Simulation summary

ωB97M-V//ωB97X-D3(BJ) gives gaseous MoCl2(PMe3)2 (name: dichlorobis(trimethylphosphine)molybdenum) (remark: a ground state's spin is unsure) a Mo 4d character of the added electron's orbital in the geometry-optimised anion of 67 %, a Cl 3p character of the added electron's orbital in the geometry-optimised anion of 10 %, a P 3p character of the added electron's orbital in the geometry-optimised anion of 6 %, a C 2p character of the added electron's orbital in the geometry-optimised anion of 5 %, a proportion of the added electron's orbital lying outside the occupied shells of the free atoms at the optimized anion geometry of 6 % and a r$_{rms}$ (added-electron orbital, anion at its optimized geometry) of 1.9 Å.
ωB97M-V//ωB97X-D3(BJ) gives gaseous MoCp(CO)2 (name: dicarbonyl(cyclopentadienyl)molybdenum) a Mo 4d character of the added electron's orbital in the geometry-optimised anion of 66 %, a C 2p character of the added electron's orbital in the geometry-optimised anion of 22 %, an O 2p character of the added electron's orbital in the geometry-optimised anion of 9 % and a r$_{rms}$ (added-electron orbital, anion at its optimized geometry) of 1.8 Å.
ωB97M-V//ωB97X-D3(BJ) gives gaseous MoI2 (name: molybdenum diiodide) a Mo 4d character of the added electron's orbital in the geometry-optimised anion of 70 %, an I 5p character of the added electron's orbital in the geometry-optimised anion of 29 % and a r$_{rms}$ (added-electron orbital, anion at its optimized geometry) of 2.0 Å.
ωB97M-V//ωB97X-D3(BJ) predicts that gaseous MoOFCl (name: chlorofluorooxomolybdenum) has a Mo 4d character of the added electron's orbital in the geometry-optimised anion of 71 %, a Mo 5s character of the added electron's orbital in the geometry-optimised anion of 25 % and a r$_{rms}$ (added-electron orbital, anion at its optimized geometry) of 1.5 Å.
ωB97M-V//ωB97X-D3(BJ) gives gaseous MoO2Cl(NMe2) (name: chloro(dimethylamido)dioxomolybdenum) a Mo 4d character of the added electron's orbital in the geometry-optimised anion of 64 %, an O 2p character of the added electron's orbital in the geometry-optimised anion of 18 %, a Cl 3p character of the added electron's orbital in the geometry-optimised anion of 8 %, a proportion of the added electron's orbital lying outside the occupied shells of the free atoms at the optimized anion geometry of 5 % and a r$_{rms}$ (added-electron orbital, anion at its optimized geometry) of 1.6 Å.
ωB97M-V//ωB97X-D3(BJ) predicts that gaseous MoCpBr (name: bromo(cyclopentadienyl)molybdenum) has a Mo 4d character of the added electron's orbital in the geometry-optimised anion of 66 %, a Mo 5s character of the added electron's orbital in the geometry-optimised anion of 26 % and a r$_{rms}$ (added-electron orbital, anion at its optimized geometry) of 1.7 Å.
ωB97M-V//ωB97X-D3(BJ) gives gaseous MoCpF (name: (cyclopentadienyl)fluoromolybdenum) a Mo 4d character of the added electron's orbital in the geometry-optimised anion of 53 %, a Mo 5s character of the added electron's orbital in the geometry-optimised anion of 39 % and a r$_{rms}$ (added-electron orbital, anion at its optimized geometry) of 1.9 Å.
ωB97M-V//ωB97X-D3(BJ) gives gaseous MoF3Cl2 (name: dichlorotrifluoromolybdenum) a Mo 4d character of the added electron's orbital in the geometry-optimised anion of 66 %, a F 2p character of the added electron's orbital in the geometry-optimised anion of 18 %, a Cl 3p character of the added electron's orbital in the geometry-optimised anion of 10 %, a proportion of the added electron's orbital lying outside the occupied shells of the free atoms at the optimized anion geometry of 5 % and a r$_{rms}$ (added-electron orbital, anion at its optimized geometry) of 1.4 Å.
ωB97M-V//ωB97X-D3(BJ) predicts that gaseous MoHF4 (name: tetrafluorohydridomolybdenum) has a Mo 4d character of the added electron's orbital in the geometry-optimised anion of 76 %, a F 2p character of the added electron's orbital in the geometry-optimised anion of 20 %, a proportion of the added electron's orbital lying outside the occupied shells of the free atoms at the optimized anion geometry of 4 % and a r$_{rms}$ (added-electron orbital, anion at its optimized geometry) of 1.2 Å.
ωB97M-V//ωB97X-D3(BJ) predicts that gaseous MoCl5 (name: molybdenum pentachloride) has a Mo 4d character of the added electron's orbital in the geometry-optimised anion of 64 %, a Cl 3p character of the added electron's orbital in the geometry-optimised anion of 33 % and a r$_{rms}$ (added-electron orbital, anion at its optimized geometry) of 1.7 Å.
ωB97M-V//ωB97X-D3(BJ) gives gaseous MoO2H2 (name: dihydridodioxomolybdenum) a Mo 4d character of the added electron's orbital in the geometry-optimised anion of 75 %, an O 2p character of the added electron's orbital in the geometry-optimised anion of 18 %, a proportion of the added electron's orbital lying outside the occupied shells of the free atoms at the optimized anion geometry of 4 % and a r$_{rms}$ (added-electron orbital, anion at its optimized geometry) of 1.4 Å.
ωB97M-V//ωB97X-D3(BJ) gives gaseous MoH(CO)4 (name: tetracarbonylhydridomolybdenum) a Mo 4d character of the added electron's orbital in the geometry-optimised anion of 42 %, an O 2p character of the added electron's orbital in the geometry-optimised anion of 21 %, a C 2p character of the added electron's orbital in the geometry-optimised anion of 20 %, a H 1s character of the added electron's orbital in the geometry-optimised anion of 9 %, a Mo 5s character of the added electron's orbital in the geometry-optimised anion of 5 % and a r$_{rms}$ (added-electron orbital, anion at its optimized geometry) of 2.0 Å.
ωB97M-V//ωB97X-D3(BJ) predicts that gaseous MoCp(OMe) (name: (cyclopentadienyl)(methoxo)molybdenum) has a Mo 4d character of the added electron's orbital in the geometry-optimised anion of 52 %, a Mo 5s character of the added electron's orbital in the geometry-optimised anion of 39 % and a r$_{rms}$ (added-electron orbital, anion at its optimized geometry) of 2.0 Å.
ωB97M-V//ωB97X-D3(BJ) gives gaseous MoO2(NMe2) (name: (dimethylamido)dioxomolybdenum) a Mo 4d character of the added electron's orbital in the geometry-optimised anion of 63 %, a Mo 5s character of the added electron's orbital in the geometry-optimised anion of 26 %, an O 2p character of the added electron's orbital in the geometry-optimised anion of 8 % and a r$_{rms}$ (added-electron orbital, anion at its optimized geometry) of 1.6 Å.
ωB97M-V//ωB97X-D3(BJ) gives gaseous MoCl2(NH2) (name: amidodichloromolybdenum) a Mo 4d character of the added electron's orbital in the geometry-optimised anion of 65 %, a N 2p character of the added electron's orbital in the geometry-optimised anion of 28 %, a proportion of the added electron's orbital lying outside the occupied shells of the free atoms at the optimized anion geometry of 5 % and a r$_{rms}$ (added-electron orbital, anion at its optimized geometry) of 1.6 Å.
ωB97M-V//ωB97X-D3(BJ) predicts that gaseous Mo(EtCp)H2 (name: (ethylcyclopentadienyl)dihydridomolybdenum) (remark: a ground state's spin is unsure) has a Mo 4d character of the added electron's orbital in the geometry-optimised anion of 70 %, a C 2p character of the added electron's orbital in the geometry-optimised anion of 25 %, a proportion of the added electron's orbital lying outside the occupied shells of the free atoms at the optimized anion geometry of 4 % and a r$_{rms}$ (added-electron orbital, anion at its optimized geometry) of 1.8 Å.
ωB97M-V//ωB97X-D3(BJ) predicts that gaseous MoF2 (name: molybdenum difluoride) (remark: a ground state's spin is unsure) has a Mo 4d character of the added electron's orbital in the geometry-optimised anion of 82 %, a F 2p character of the added electron's orbital in the geometry-optimised anion of 15 % and a r$_{rms}$ (added-electron orbital, anion at its optimized geometry) of 1.2 Å.
ωB97M-V//ωB97X-D3(BJ) gives gaseous MoO2(OH)2 (name: dihydroxodioxomolybdenum) a Mo 4d character of the added electron's orbital in the geometry-optimised anion of 64 %, an O 2p character of the added electron's orbital in the geometry-optimised anion of 23 %, a Mo 5s character of the added electron's orbital in the geometry-optimised anion of 5 %, a proportion of the added electron's orbital lying outside the occupied shells of the free atoms at the optimized anion geometry of 5 % and a r$_{rms}$ (added-electron orbital, anion at its optimized geometry) of 1.5 Å.
ωB97M-V//ωB97X-D3(BJ) predicts that gaseous MoO2(NH2)2 (name: diamidodioxomolybdenum) has a Mo 4d character of the added electron's orbital in the geometry-optimised anion of 65 %, an O 2p character of the added electron's orbital in the geometry-optimised anion of 18 %, a N 2p character of the added electron's orbital in the geometry-optimised anion of 5 %, a H 1s character of the added electron's orbital in the geometry-optimised anion of 4 %, a proportion of the added electron's orbital lying outside the occupied shells of the free atoms at the optimized anion geometry of 4 % and a r$_{rms}$ (added-electron orbital, anion at its optimized geometry) of 1.5 Å.
ωB97M-V//ωB97X-D3(BJ) predicts that gaseous MoCpCl2 (name: dichloro(cyclopentadienyl)molybdenum) has a Mo 4d character of the added electron's orbital in the geometry-optimised anion of 76 %, a C 2p character of the added electron's orbital in the geometry-optimised anion of 12 %, a Mo 5s character of the added electron's orbital in the geometry-optimised anion of 8 % and a r$_{rms}$ (added-electron orbital, anion at its optimized geometry) of 1.6 Å.
ωB97M-V//ωB97X-D3(BJ) gives gaseous MoCp(OH) (name: (cyclopentadienyl)(hydroxo)molybdenum) a Mo 4d character of the added electron's orbital in the geometry-optimised anion of 54 %, a Mo 5s character of the added electron's orbital in the geometry-optimised anion of 38 % and a r$_{rms}$ (added-electron orbital, anion at its optimized geometry) of 1.9 Å.
ωB97M-V//ωB97X-D3(BJ) gives gaseous MoCl5(SH) (name: pentachloro(sulfanyl)molybdenum) a Mo 4d character of the added electron's orbital in the geometry-optimised anion of 62 %, a Cl 3p character of the added electron's orbital in the geometry-optimised anion of 34 % and a r$_{rms}$ (added-electron orbital, anion at its optimized geometry) of 1.7 Å.
ωB97M-V//ωB97X-D3(BJ) predicts that gaseous MoMe(CO)2 (name: dicarbonyl(methyl)molybdenum) (remark: a ground state's spin is unsure) has a Mo 4d character of the added electron's orbital in the geometry-optimised anion of 56 %, an O 2p character of the added electron's orbital in the geometry-optimised anion of 22 %, a C 2p character of the added electron's orbital in the geometry-optimised anion of 19 % and a r$_{rms}$ (added-electron orbital, anion at its optimized geometry) of 1.7 Å.
ωB97M-V//ωB97X-D3(BJ) predicts that gaseous MoOCl(OiPr) (name: chloro(isopropoxo)oxomolybdenum) has a Mo 4d character of the added electron's orbital in the geometry-optimised anion of 70 %, a Mo 5s character of the added electron's orbital in the geometry-optimised anion of 24 % and a r$_{rms}$ (added-electron orbital, anion at its optimized geometry) of 1.6 Å.
ωB97M-V//ωB97X-D3(BJ) gives gaseous MoCp(allyl) (name: (allyl)(cyclopentadienyl)molybdenum) (remark: a ground state's spin is unsure) a Mo 4d character of the added electron's orbital in the geometry-optimised anion of 78 %, a C 2p character of the added electron's orbital in the geometry-optimised anion of 18 % and a r$_{rms}$ (added-electron orbital, anion at its optimized geometry) of 1.6 Å.
ωB97M-V//ωB97X-D3(BJ) gives gaseous MoO2S (name: dioxosulfidomolybdenum) a Mo 4d character of the added electron's orbital in the geometry-optimised anion of 62 %, a Mo 5s character of the added electron's orbital in the geometry-optimised anion of 19 %, an O 2p character of the added electron's orbital in the geometry-optimised anion of 14 % and a r$_{rms}$ (added-electron orbital, anion at its optimized geometry) of 1.5 Å.
ωB97M-V//ωB97X-D3(BJ) predicts that gaseous MoOF4 (name: tetrafluorooxomolybdenum) has a Mo 4d character of the added electron's orbital in the geometry-optimised anion of 68 %, a F 2p character of the added electron's orbital in the geometry-optimised anion of 25 %, a proportion of the added electron's orbital lying outside the occupied shells of the free atoms at the optimized anion geometry of 6 % and a r$_{rms}$ (added-electron orbital, anion at its optimized geometry) of 1.3 Å.
ωB97M-V//ωB97X-D3(BJ) gives gaseous MoCl4I (name: tetrachloroiodomolybdenum) a Mo 4d character of the added electron's orbital in the geometry-optimised anion of 60 %, a Cl 3p character of the added electron's orbital in the geometry-optimised anion of 21 %, an I 5p character of the added electron's orbital in the geometry-optimised anion of 16 % and a r$_{rms}$ (added-electron orbital, anion at its optimized geometry) of 1.9 Å.
ωB97M-V//ωB97X-D3(BJ) predicts that gaseous MoCl(OMe) (name: chloro(methoxo)molybdenum) has a Mo 4d character of the added electron's orbital in the geometry-optimised anion of 73 %, an O 2p character of the added electron's orbital in the geometry-optimised anion of 15 %, a Cl 3p character of the added electron's orbital in the geometry-optimised anion of 8 % and a r$_{rms}$ (added-electron orbital, anion at its optimized geometry) of 1.6 Å.
ωB97M-V//ωB97X-D3(BJ) gives gaseous MoCp2Me2 (name: bis(cyclopentadienyl)dimethylmolybdenum) a Mo 4d character of the added electron's orbital in the geometry-optimised anion of 68 %, a C 2p character of the added electron's orbital in the geometry-optimised anion of 25 % and a r$_{rms}$ (added-electron orbital, anion at its optimized geometry) of 1.9 Å.
ωB97M-V//ωB97X-D3(BJ) predicts that gaseous MoO2(NEtMe) (name: (ethylmethylamido)dioxomolybdenum) has a Mo 4d character of the added electron's orbital in the geometry-optimised anion of 63 %, a Mo 5s character of the added electron's orbital in the geometry-optimised anion of 26 %, an O 2p character of the added electron's orbital in the geometry-optimised anion of 8 % and a r$_{rms}$ (added-electron orbital, anion at its optimized geometry) of 1.6 Å.